Computed values

amorphous In-Zn oxide (In:Zn = 1:5), 12 In atoms, defect-free, quenched sample 1 by r²SCAN (remark: such values missed their lab check, which had only other elements; a learned potential made the glass) → site-averaged absolute value of C_Q for ¹¹⁵In (all In sites) 193 MHz, mean absolute ¹¹⁵In quadrupolar coupling constant C_Q over the 8 sites coordinated by 5 O atoms 206 MHz, mean absolute ¹¹⁵In quadrupolar coupling constant C_Q over the 4 sites coordinated by 6 O atoms 166 MHz
amorphous In-Ga-Zn-O (In:Ga:Zn = 2:1:1), 36 In atoms, defect-free, melt-quenched sample 5 by r2SCAN with semicore states (remark: such values missed their lab check, which had only other elements; a learned potential made the glass) → site-averaged absolute value of C_Q for ¹¹⁵In (all In sites) 220 MHz, mean absolute ¹¹⁵In quadrupolar coupling constant C_Q over the 4 sites coordinated by 4 O atoms 328 MHz, mean absolute ¹¹⁵In quadrupolar coupling constant C_Q over the 17 sites coordinated by 5 O atoms 224 MHz, mean absolute ¹¹⁵In quadrupolar coupling constant C_Q over the 15 sites coordinated by 6 O atoms 187 MHz
amorphous oxide of In and Zn in the atomic ratio 1:3, 18 In atoms, defect-free, melt-quenched sample 1 by HSE06 on r2SCAN geometries (remark: such values missed their lab check, which had only other elements; a learned potential made the glass) → site-averaged absolute value of C_Q for ¹¹⁵In (all In sites) 210 MHz, mean absolute ¹¹⁵In quadrupolar coupling constant C_Q over the 8 sites coordinated by 5 O atoms 226 MHz, mean absolute ¹¹⁵In quadrupolar coupling constant C_Q over the 9 sites coordinated by 6 O atoms 203 MHz
amorphous In-Ga-Zn oxide (In:Ga:Zn = 1:3:6), 7 In atoms, defect-free, quenched sample 2 by HSE06 on r2SCAN geometries (remark: such values missed their lab check, which had only other elements; a learned potential made the glass) → site-averaged absolute value of C_Q for ¹¹⁵In (all In sites) 198 MHz, mean absolute ¹¹⁵In quadrupolar coupling constant C_Q over the 3 sites coordinated by 5 O atoms 202 MHz, mean absolute ¹¹⁵In quadrupolar coupling constant C_Q over the 4 sites coordinated by 6 O atoms 195 MHz